DFT results

Formula  Space group  Method  Calculated smallest direct gap [eV]
Ga₃Al₅As₄Sb₄  R3m  r2SCAN+D3(BJ)  0.170
Zn₆TeS₄Se  Cm  DFT-r2SCAN  2.288